crystal, space group, case, theory, remark, result
Ti4ZnPd, Cmmm, -, LAK, doubtful: it includes the strain energy of another functional's geometry, formation energy from the elements -0.3 eV atom⁻¹
AlNbO4, Pnc2, -, r2SCAN+D3(BJ)-ATM, -, average volume per atom 10 Å³ per atom
VFe4AlSi2, R-3m, -, HISS, without LO-TO splitting, highest-frequency Γ mode without LO–TO splitting 428 cm-1
InAl2N3, P3m1, -, PBEsol on HSE06 bands+SOC, -, "isotropically averaged electron mobility μe at 300 K 858.8 cm²/Vs; electron mobility (⊥ c, 300 K) 788.4 cm²/Vs; mobility of electrons parallel to the c axis at T = 300 K 999.5 cm²/Vs; μn (∥ stress, 300 K) 999.5 cm²/Vs; electron mobility μe at 300 K averaged over directions normal to the stress axis 788.4 cm²/Vs; isotropically averaged hole mobility (T = 300 K) 27.36 cm²/Vs"
NaSc2BiO6, R3, -, HSE06, -, formation energy from the elements -2.4 eV atom⁻¹
MgZnSe2, P-4m2, 4/4 SL, PET-OMAD-S (machine-learned potential), -, average volume per atom 24 Å³ per atom
MnAlIn, Imma, -, HSE03, not the ground state, "enthalpy of mixing ΔH_mix from the P4/mmm end members MnAl2 and MnIn2 64.72 meV atom⁻¹; Poisson's ratio (Hill) 0.220; polycrystalline longitudinal sound velocity 4.323 km s⁻¹; speed of sound (shear waves, polycrystal) 2.589 km s⁻¹; ΘD (elastic) 308.5 K"
CsRbLi2Se2, P4mm, -, vdW-DF-cx, -, average volume per atom 28 Å³ per atom
LaAg3Al, Cm, -, rev-vdW-DF2, -, average DOS within approximately ±0.2 eV of the Fermi level 0.490 states/eV per atom
Cr3N2, R-3m, -, rVV10, -, average DOS within approximately ±0.2 eV of the Fermi level 0.795 states/eV per atom
InAlGa2As4, Amm2, -, r2SCAN+D4, -, formation energy from the elements -0.4 eV atom⁻¹
W7Ge, Pm-3, -, r2SCAN, -, average volume per atom 16 Å³ per atom
NaGdSe2, R-3m, -, HSE06+SOC, -, net spin moment 1.7 Bohr magnetons per atom
InGa2BP4, R3m, -, HSE06, -, calculated Eg 0.9 eV
Zr2GaC, R3m, -, r2SCAN+rVV10, -, formation energy from the elements -0.8 eV atom⁻¹
CoAgSn4, P4/mmm, in the CoCuSn4 lattice, HSE03, without LO-TO splitting, highest-frequency Γ mode without LO–TO splitting 201 cm-1